DFT results

DFT-r2SCAN gives the thorium protactinium carbide ThPaC<sub>2</sub> in I4<sub>1</sub>/amd a calculated band gap of 0.00 eV. r2SCAN+rVV10 gives Li1 P2 Se6 Ti1 in C2 a calculated band gap of 0.59 eV.